{"formula": "ZB indium(III) phosphide", "case": "Nb-on-In substitution (NbIn), net charge +2 per defect, number density 1 x 10^20/cm^3, scattering by free charge carriers excluded", "xc": "HSE06 (partly with r2SCAN force constants) + T-matrix and Boltzmann transport", "remark": "the same calculation in r2SCAN missed its lab check on dopants that give free carriers; from a small supercell, whose images affect the defect strongly", "average defect scattering rate of 0.5 THz phonons from mass contrast alone [ns⁻¹]": 0.0017, "average defect scattering rate of 1 THz phonons from mass contrast alone [ns⁻¹]": 0.035, "average defect scattering rate of 1.5 THz phonons from mass contrast alone [ns⁻¹]": 0.32, "average defect scattering rate of 2 THz phonons from mass contrast alone [ns⁻¹]": 2.6, "average defect scattering rate of 3 THz phonons from mass contrast alone [ns⁻¹]": 8.3}
{"formula": "zincblende aluminium phosphide", "case": "Mg-on-Al substitution (MgAl), net charge -1 per defect, number density 1 x 10^20/cm^3, scattering by free charge carriers excluded", "xc": "PBEsol (partly with r2SCAN force constants) + T-matrix and Boltzmann transport", "remark": "the same calculation in r2SCAN missed its lab check on dopants that give free carriers", "average defect scattering rate of 1 THz phonons from mass contrast alone [ns⁻¹]": 0.00042, "average defect scattering rate of 1.5 THz phonons from mass contrast alone [ns⁻¹]": 0.0024, "average defect scattering rate of 2 THz phonons from mass contrast alone [ns⁻¹]": 0.0091, "average defect scattering rate of 3 THz phonons from mass contrast alone [ns⁻¹]": 0.10, "average defect scattering rate of 4 THz phonons from mass contrast alone [ns⁻¹]": 0.53, "average defect scattering rate of 6 THz phonons from mass contrast alone [ns⁻¹]": 0.75}
{"formula": "zincite (zinc(II) oxide)", "case": "Al-on-Zn substitution (AlZn), net charge +1 per defect, number density 1 x 10^20/cm^3, scattering by free charge carriers excluded", "xc": "PBEsol (partly with r2SCAN force constants) + T-matrix and Boltzmann transport", "remark": "the same calculation in r2SCAN missed its lab check on dopants that give free carriers; the longest shear waves are probably too slow", "average defect scattering rate of 0.5 THz phonons from mass contrast alone [ns⁻¹]": 0.0043, "average defect scattering rate of 1 THz phonons from mass contrast alone [ns⁻¹]": 0.062}
{"formula": "zincblende GeSi", "sg": "F-43m", "case": "In-on-Si substitution (InSi), ordered structure, -1 charge state, defect concentration 1×10²⁰ cm⁻³, electron-phonon scattering neglected", "xc": "PBEsol (partly with r2SCAN force constants) + T-matrix and Boltzmann transport", "remark": "the same calculation in r2SCAN missed its lab check on dopants that give free carriers; the real, disordered material conducts heat much less well", "average defect scattering rate of 0.5 THz phonons from mass contrast alone [ns⁻¹]": 0.018, "average defect scattering rate of 1 THz phonons from mass contrast alone [ns⁻¹]": 0.37, "average defect scattering rate of 1.5 THz phonons from mass contrast alone [ns⁻¹]": 3.2, "average defect scattering rate of 2 THz phonons from mass contrast alone [ns⁻¹]": 40, "average defect scattering rate of 3 THz phonons from mass contrast alone [ns⁻¹]": 28, "average defect scattering rate of 4 THz phonons from mass contrast alone [ns⁻¹]": 22}
{"formula": "α-aluminum oxide", "sg": "R-3c", "case": "Ga-on-Al substitution (GaAl), electrically neutral, 1x10^20 defects/cc", "xc": "HSE06 (partly with r2SCAN force constants) + T-matrix and Boltzmann transport", "remark": "the same calculation in r2SCAN missed its lab check", "average defect scattering rate of 2 THz phonons from mass contrast alone [ns⁻¹]": 0.21, "average defect scattering rate of 3 THz phonons from mass contrast alone [ns⁻¹]": 1.4, "average defect scattering rate of 4 THz phonons from mass contrast alone [ns⁻¹]": 7.1, "average defect scattering rate of 6 THz phonons from mass contrast alone [ns⁻¹]": 130, "average defect scattering rate of 8 THz phonons from mass contrast alone [ns⁻¹]": 83, "average defect scattering rate of 12 THz phonons from mass contrast alone [ns⁻¹]": 37}
{"formula": "zincblende gallium antimonide", "case": "Si-on-Sb substitution (SiSb), net charge -1 per defect, number density 1 x 10^20/cm^3, scattering by free charge carriers excluded", "xc": "HSE06 (partly with r2SCAN force constants) + T-matrix and Boltzmann transport", "remark": "the same calculation in r2SCAN missed its lab check on dopants that give free carriers", "average defect scattering rate of 0.5 THz phonons from mass contrast alone [ns⁻¹]": 0.028, "average defect scattering rate of 1 THz phonons from mass contrast alone [ns⁻¹]": 0.48, "average defect scattering rate of 1.5 THz phonons from mass contrast alone [ns⁻¹]": 4.3, "average defect scattering rate of 2 THz phonons from mass contrast alone [ns⁻¹]": 20, "average defect scattering rate of 3 THz phonons from mass contrast alone [ns⁻¹]": 41}
{"formula": "4H-silicon carbide", "sg": "P63mc", "case": "Ga-on-C substitution (GaC), hexagonal C position in the 4H lattice, charge q = +2, 3 unpaired e⁻, free-carrier scattering omitted, defects at 1E20/cm3", "xc": "HSE06 (partly with r2SCAN force constants) + T-matrix and Boltzmann transport", "remark": "the same calculation in r2SCAN missed its lab check on dopants that give free carriers; leaves out scattering by the defect's spin or reorientation; from a small supercell, whose images affect the defect strongly", "average defect scattering rate of 2 THz phonons from mass contrast alone [ns⁻¹]": 0.34, "average defect scattering rate of 3 THz phonons from mass contrast alone [ns⁻¹]": 2.1, "average defect scattering rate of 4 THz phonons from mass contrast alone [ns⁻¹]": 9.7, "average defect scattering rate of 6 THz phonons from mass contrast alone [ns⁻¹]": 150, "average defect scattering rate of 8 THz phonons from mass contrast alone [ns⁻¹]": 120, "average defect scattering rate of 12 THz phonons from mass contrast alone [ns⁻¹]": 59}
{"formula": "rocksalt magnesia", "case": "Ti-on-Mg substitution (TiMg), net charge +2 per defect, number density 1 x 10^20/cm^3, scattering by free charge carriers excluded", "xc": "PBEsol (partly with r2SCAN force constants) + T-matrix and Boltzmann transport", "remark": "the same calculation in r2SCAN missed its lab check on dopants that give free carriers", "average defect scattering rate of 2 THz phonons from mass contrast alone [ns⁻¹]": 0.11, "average defect scattering rate of 3 THz phonons from mass contrast alone [ns⁻¹]": 0.68, "average defect scattering rate of 4 THz phonons from mass contrast alone [ns⁻¹]": 3.2, "average defect scattering rate of 6 THz phonons from mass contrast alone [ns⁻¹]": 61, "average defect scattering rate of 8 THz phonons from mass contrast alone [ns⁻¹]": 40, "average defect scattering rate of 12 THz phonons from mass contrast alone [ns⁻¹]": 15}
{"formula": "beta-Ga2O3", "sg": "C2/m", "case": "Fe on Ga's site, octahedral Ga site, neutral, 5 unpaired electrons, 1e20 defects/cm³", "xc": "PBEsol (partly with r2SCAN force constants) + T-matrix and Boltzmann transport", "remark": "the same calculation in r2SCAN missed its lab check; leaves out scattering by the defect's spin or reorientation; the change in the bonds probably reaches beyond the atoms calculated", "average defect scattering rate of 1.5 THz phonons from mass contrast alone [ns⁻¹]": 0.019, "average defect scattering rate of 2 THz phonons from mass contrast alone [ns⁻¹]": 0.075, "average defect scattering rate of 3 THz phonons from mass contrast alone [ns⁻¹]": 0.33, "average defect scattering rate of 4 THz phonons from mass contrast alone [ns⁻¹]": 2.7, "average defect scattering rate of 6 THz phonons from mass contrast alone [ns⁻¹]": 3.5}
{"formula": "zincblende gallium(III) phosphide", "case": "Sb-on-P substitution (SbP), electrically neutral, 1x10^20 defects/cc", "xc": "PBEsol (partly with r2SCAN force constants) + T-matrix and Boltzmann transport", "remark": "the same calculation in r2SCAN missed its lab check", "average defect scattering rate of 0.5 THz phonons from mass contrast alone [ns⁻¹]": 0.019, "average defect scattering rate of 1 THz phonons from mass contrast alone [ns⁻¹]": 0.41, "average defect scattering rate of 1.5 THz phonons from mass contrast alone [ns⁻¹]": 3.6, "average defect scattering rate of 2 THz phonons from mass contrast alone [ns⁻¹]": 34, "average defect scattering rate of 3 THz phonons from mass contrast alone [ns⁻¹]": 22}
{"formula": "wurtzite gallium(III) nitride", "case": "Na-on-Ga substitution (NaGa), net charge -2 per defect, number density 1 x 10^20/cm^3, scattering by free charge carriers excluded", "xc": "r2SCAN + T-matrix and Boltzmann transport", "remark": "this method missed its lab check on dopants that give free carriers", "average defect scattering rate of 1 THz phonons from mass contrast alone [ns⁻¹]": 0.020, "average defect scattering rate of 1.5 THz phonons from mass contrast alone [ns⁻¹]": 0.097, "average defect scattering rate of 2 THz phonons from mass contrast alone [ns⁻¹]": 0.30, "average defect scattering rate of 3 THz phonons from mass contrast alone [ns⁻¹]": 1.5, "average defect scattering rate of 4 THz phonons from mass contrast alone [ns⁻¹]": 5.1, "average defect scattering rate of 6 THz phonons from mass contrast alone [ns⁻¹]": 38}
{"formula": "cubic diamond (carbon)", "case": "substitutional Na atom (NaC), defect conc. 1E20/cm³, zero charge, 3 unpaired e⁻", "xc": "r2SCAN + T-matrix and Boltzmann transport", "remark": "this method missed its lab check; leaves out scattering by the defect's spin or reorientation; rough, as a distortion around the defect is nearly unstable", "average defect scattering rate of 4 THz phonons from mass contrast alone [ns⁻¹]": 0.038, "average defect scattering rate of 6 THz phonons from mass contrast alone [ns⁻¹]": 0.21, "average defect scattering rate of 8 THz phonons from mass contrast alone [ns⁻¹]": 0.80, "average defect scattering rate of 12 THz phonons from mass contrast alone [ns⁻¹]": 7.4, "average defect scattering rate of 16 THz phonons from mass contrast alone [ns⁻¹]": 49, "average defect scattering rate of 24 THz phonons from mass contrast alone [ns⁻¹]": 44}
{"formula": "β-Si3N4", "sg": "P63/m", "case": "Nb on Si's site, charge +1, no free-carrier scattering, 1e20 defects/cm³", "xc": "HSE06 (partly with r2SCAN force constants) + T-matrix and Boltzmann transport", "remark": "the same calculation in r2SCAN missed its lab check on dopants that give free carriers; this method makes the pure crystal's conductivity far too high", "average defect scattering rate of 2 THz phonons from mass contrast alone [ns⁻¹]": 0.83, "average defect scattering rate of 3 THz phonons from mass contrast alone [ns⁻¹]": 7.3, "average defect scattering rate of 4 THz phonons from mass contrast alone [ns⁻¹]": 25, "average defect scattering rate of 6 THz phonons from mass contrast alone [ns⁻¹]": 160, "average defect scattering rate of 8 THz phonons from mass contrast alone [ns⁻¹]": 88, "average defect scattering rate of 12 THz phonons from mass contrast alone [ns⁻¹]": 60}
{"formula": "zinc-blende GaAs", "sg": "F-43m", "case": "Pb on Ga's site, charge +1, no free-carrier scattering, 1e20 defects/cm³", "xc": "PBEsol (partly with r2SCAN force constants) + T-matrix and Boltzmann transport", "remark": "the same calculation in r2SCAN missed its lab check on dopants that give free carriers; from a small supercell, whose images affect the defect strongly", "average defect scattering rate of 0.5 THz phonons from mass contrast alone [ns⁻¹]": 0.060, "average defect scattering rate of 1 THz phonons from mass contrast alone [ns⁻¹]": 2.0, "average defect scattering rate of 1.5 THz phonons from mass contrast alone [ns⁻¹]": 69, "average defect scattering rate of 2 THz phonons from mass contrast alone [ns⁻¹]": 39, "average defect scattering rate of 3 THz phonons from mass contrast alone [ns⁻¹]": 24, "average defect scattering rate of 4 THz phonons from mass contrast alone [ns⁻¹]": 16}
{"formula": "zinc-blende InAs", "sg": "F-43m", "case": "N on As's site, neutral, 1e20 defects/cm³", "xc": "PBEsol (partly with r2SCAN force constants) + T-matrix and Boltzmann transport", "remark": "the same calculation in r2SCAN missed its lab check; the host's gap nearly or wholly closes in this functional", "average defect scattering rate of 0.5 THz phonons from mass contrast alone [ns⁻¹]": 0.020, "average defect scattering rate of 1 THz phonons from mass contrast alone [ns⁻¹]": 0.47, "average defect scattering rate of 1.5 THz phonons from mass contrast alone [ns⁻¹]": 6.9, "average defect scattering rate of 2 THz phonons from mass contrast alone [ns⁻¹]": 8.9}
{"formula": "cubic boron arsenide", "sg": "F-43m", "case": "Ti-on-B substitution (TiB), neutral charge state, 1 unpaired electron, off-site Ti, resembling a vacancy–interstitial pair, defect concentration 1 × 10²⁰ cm⁻³", "xc": "PBEsol (partly with r2SCAN force constants) + T-matrix and Boltzmann transport", "remark": "the same calculation in r2SCAN missed its lab check; leaves out scattering by the defect's spin or reorientation; rough, as its electronic state depends on the k-points; sensitive to a small gap between the defect's levels", "average defect scattering rate of 1.5 THz phonons from mass contrast alone [ns⁻¹]": 0.066, "average defect scattering rate of 2 THz phonons from mass contrast alone [ns⁻¹]": 0.23, "average defect scattering rate of 3 THz phonons from mass contrast alone [ns⁻¹]": 1.8, "average defect scattering rate of 4 THz phonons from mass contrast alone [ns⁻¹]": 12, "average defect scattering rate of 6 THz phonons from mass contrast alone [ns⁻¹]": 9.6, "average defect scattering rate of 8 THz phonons from mass contrast alone [ns⁻¹]": 3.4}
{"formula": "germanium-I", "case": "substitutional Se atom (SeGe), electrically neutral, 1x10^20 defects/cc", "xc": "PBEsol (partly with r2SCAN force constants) + T-matrix and Boltzmann transport", "remark": "the same calculation in r2SCAN missed its lab check; rough, as its electronic state depends on the k-points; the host's gap nearly or wholly closes in this functional; the force constants are rough", "average defect scattering rate of 0.5 THz phonons from mass contrast alone [ns⁻¹]": 0.00011, "average defect scattering rate of 1 THz phonons from mass contrast alone [ns⁻¹]": 0.0021, "average defect scattering rate of 1.5 THz phonons from mass contrast alone [ns⁻¹]": 0.020, "average defect scattering rate of 2 THz phonons from mass contrast alone [ns⁻¹]": 0.17, "average defect scattering rate of 3 THz phonons from mass contrast alone [ns⁻¹]": 0.25, "average defect scattering rate of 4 THz phonons from mass contrast alone [ns⁻¹]": 0.065}
{"formula": "α-beryllia", "case": "Ge-on-Be substitution (GeBe), electrically neutral, 1x10^20 defects/cc", "xc": "HSE06 (partly with r2SCAN force constants) + T-matrix and Boltzmann transport", "remark": "the same calculation in r2SCAN missed its lab check", "average defect scattering rate of 3 THz phonons from mass contrast alone [ns⁻¹]": 4.1, "average defect scattering rate of 4 THz phonons from mass contrast alone [ns⁻¹]": 24, "average defect scattering rate of 6 THz phonons from mass contrast alone [ns⁻¹]": 390, "average defect scattering rate of 8 THz phonons from mass contrast alone [ns⁻¹]": 100, "average defect scattering rate of 12 THz phonons from mass contrast alone [ns⁻¹]": 51, "average defect scattering rate of 16 THz phonons from mass contrast alone [ns⁻¹]": 73}
{"formula": "diamond cubic silicon", "case": "substitutional Pb atom (PbSi), electrically neutral, 1x10^20 defects/cc", "xc": "r2SCAN + T-matrix and Boltzmann transport", "remark": "this method missed its lab check", "average defect scattering rate of 1 THz phonons from mass contrast alone [ns⁻¹]": 1.5, "average defect scattering rate of 1.5 THz phonons from mass contrast alone [ns⁻¹]": 15, "average defect scattering rate of 2 THz phonons from mass contrast alone [ns⁻¹]": 200, "average defect scattering rate of 3 THz phonons from mass contrast alone [ns⁻¹]": 140, "average defect scattering rate of 4 THz phonons from mass contrast alone [ns⁻¹]": 75, "average defect scattering rate of 6 THz phonons from mass contrast alone [ns⁻¹]": 75}
{"formula": "wurtzite aluminum nitride", "sg": "P63mc", "case": "Mn-on-Al substitution (MnAl), 1 × 10^20 defects per cm^3, each with charge -1 and 5 unpaired electrons, no phonon scattering by free carriers", "xc": "HSE06 (partly with r2SCAN force constants) + T-matrix and Boltzmann transport", "remark": "the same calculation in r2SCAN missed its lab check on dopants that give free carriers; leaves out scattering by the defect's spin or reorientation", "average defect scattering rate of 2 THz phonons from mass contrast alone [ns⁻¹]": 0.14, "average defect scattering rate of 3 THz phonons from mass contrast alone [ns⁻¹]": 0.83, "average defect scattering rate of 4 THz phonons from mass contrast alone [ns⁻¹]": 3.5, "average defect scattering rate of 6 THz phonons from mass contrast alone [ns⁻¹]": 51, "average defect scattering rate of 8 THz phonons from mass contrast alone [ns⁻¹]": 51, "average defect scattering rate of 12 THz phonons from mass contrast alone [ns⁻¹]": 40}
{"formula": "monoclinic hafnia", "case": "Ta-on-Hf substitution (TaHf), net charge +1 per defect, number density 1 x 10^20/cm^3, scattering by free charge carriers excluded", "xc": "r2SCAN + T-matrix and Boltzmann transport", "remark": "this method missed its lab check on dopants that give free carriers; the change in the bonds probably reaches beyond the atoms calculated; the host's anharmonic force constants fit less well than usual", "average defect scattering rate of 1.5 THz phonons from mass contrast alone [ns⁻¹]": 0.00026, "average defect scattering rate of 2 THz phonons from mass contrast alone [ns⁻¹]": 0.0010, "average defect scattering rate of 3 THz phonons from mass contrast alone [ns⁻¹]": 0.0092, "average defect scattering rate of 4 THz phonons from mass contrast alone [ns⁻¹]": 0.028, "average defect scattering rate of 6 THz phonons from mass contrast alone [ns⁻¹]": 0.034, "average defect scattering rate of 8 THz phonons from mass contrast alone [ns⁻¹]": 0.011}
{"formula": "monoclinic zirconium dioxide", "case": "N-on-O substitution (NO), threefold-coordinated O site, -1 charge state, free-carrier scattering neglected, defect concentration 1×10²⁰ cm⁻³", "xc": "HSE06 (partly with r2SCAN force constants) + T-matrix and Boltzmann transport", "remark": "the same calculation in r2SCAN missed its lab check on dopants that give free carriers; the host's anharmonic force constants fit less well than usual", "average defect scattering rate of 1.5 THz phonons from mass contrast alone [ns⁻¹]": 0.00024, "average defect scattering rate of 2 THz phonons from mass contrast alone [ns⁻¹]": 0.00078, "average defect scattering rate of 3 THz phonons from mass contrast alone [ns⁻¹]": 0.0043, "average defect scattering rate of 4 THz phonons from mass contrast alone [ns⁻¹]": 0.040, "average defect scattering rate of 6 THz phonons from mass contrast alone [ns⁻¹]": 0.43, "average defect scattering rate of 8 THz phonons from mass contrast alone [ns⁻¹]": 2.8}
{"formula": "rutile germania", "sg": "P42/mnm", "case": "S-on-O substitution (SO), electrically neutral, 1x10^20 defects/cc", "xc": "r2SCAN + T-matrix and Boltzmann transport", "remark": "this method missed its lab check", "average defect scattering rate of 1.5 THz phonons from mass contrast alone [ns⁻¹]": 0.0076, "average defect scattering rate of 2 THz phonons from mass contrast alone [ns⁻¹]": 0.024, "average defect scattering rate of 3 THz phonons from mass contrast alone [ns⁻¹]": 0.12, "average defect scattering rate of 4 THz phonons from mass contrast alone [ns⁻¹]": 0.40, "average defect scattering rate of 6 THz phonons from mass contrast alone [ns⁻¹]": 8.2, "average defect scattering rate of 8 THz phonons from mass contrast alone [ns⁻¹]": 25}
{"formula": "zinc-blende AlAs", "sg": "F-43m", "case": "Ge on Al's site, charge +1, no free-carrier scattering, 1e20 defects/cm³", "xc": "PBEsol (partly with r2SCAN force constants) + T-matrix and Boltzmann transport", "remark": "the same calculation in r2SCAN missed its lab check on dopants that give free carriers", "average defect scattering rate of 0.5 THz phonons from mass contrast alone [ns⁻¹]": 0.0076, "average defect scattering rate of 1 THz phonons from mass contrast alone [ns⁻¹]": 0.16, "average defect scattering rate of 1.5 THz phonons from mass contrast alone [ns⁻¹]": 1.4, "average defect scattering rate of 2 THz phonons from mass contrast alone [ns⁻¹]": 13, "average defect scattering rate of 3 THz phonons from mass contrast alone [ns⁻¹]": 16, "average defect scattering rate of 4 THz phonons from mass contrast alone [ns⁻¹]": 13}